DFT-r2SCAN gives the (0 0 1) surface of Ru$_{3}$Ge (No. 123) a specific surface energy of 1.5 J m-2.
optB86b-vdW gives BiO$_{4}$N (No. 14) a net spin moment of 0.0 Bohr magnetons per atom.
DFT-r2SCAN predicts that the (0 1 $\bar{1}$) surface of AuPt$_{15}$Ni$_{16}$Ge$_{7}$Si$_{24}$B (No. 1) (spin-restricted) has a specific surface energy of 1.3 J m-2.
the study of a defect (r2SCAN+rVV10, along one configuration coordinate) gives Sb on Te's site in MgCdZn2Te4 (I-4) a room-temperature linewidth of the acceptor emission band of 0.26 eV and a Huang-Rhys factor of the defect of 11.5.
r2SCAN+rVV10 gives Y2Sn3Te6 (C2/m) a bulk modulus of 38 GPa.
DFT-r2SCAN predicts that neutral $\mathrm{V_{Zn}}$ in SnZnP$_{2}$ (No. 112) (under zinc-rich conditions) has an E$_{form}$ of 3.3 eV.
DFT-r2SCAN predicts that Ga$_{3}$Zr$_{6}$Sc$_{2}$C$_{4}$Cl (No. 187) has a bulk modulus of 126 GPa.
r2SCAN+rVV10 gives ZnSc2Se4 (P63mc) a crystal density of 4.76 g/cc, a decomposition energy (negative if stable) of 24 meV/atom and a cohesive energy of 4.61 eV per atom.
DFT-r2SCAN gives Cu$_{3}$Ni$_{9}$Ge$_{4}$P$_{2}$ (No. 189) a net spin moment of 0.0 Bohr magnetons per atom.
DFT-r2SCAN predicts that V$_{7}$Gd$_{8}$O$_{24}$ (No. 2) has a net spin moment of 1.2 Bohr magnetons per atom.
G0W0@r2SCAN (with r2SCAN's spin-orbit coupling added) predicts that Lu2MgO4 (Fd-3m) has a computed direct QP gap (G₀W₀+SOC) of 5.96 eV and a smallest vertical gap minus band gap by single-shot GW including spin-orbit effects of 0.00 eV.
DFT-r2SCAN predicts that Th$_{2}$Ca$_{2}$C$_{5}$ (No. 55) has a rigidity modulus of 46 GPa and a Young's modulus (Y) of 117 GPa.
DFT-r2SCAN gives Co3NiAs12 (R-3) a rigidity modulus of 84 GPa and a Young's modulus (Y) of 204 GPa.
DFT-r2SCAN gives AlZn$_{2}$Ni$_{4}$Ge (No. 47) a crystal density of 8.21 g/cc, a decomposition energy (negative if stable) of 35 meV/atom, a cohesive energy of 3.94 eV per atom and a N(E$_{F}$) of 0.46 per eV per atom.
r2SCAN+rVV10 gives Dy$_{3}$CdO$_{2}$B$_{2}$H$_{8}$Br$_{4}$F (No. 143) a DOS effective mass of electrons m$_{de}$ of 0.82 m_e, a density of states effective mass of holes m$_{dh}$ of 5.64 m_e, a minimum energy separation to the next conduction band for states near the CBM of 0.72 eV, an electron effective mass in the lightest direction of 0.40 m_e, a CB to CB+1 separation ΔE at the CBM k-point of 0.77 eV and a hole effective mass in the lightest direction of 1.79 m_e.
DFT-r2SCAN predicts that Hf2Ta2C3N (P4/mmm) has a net spin moment of 0.0 Bohr magnetons per atom.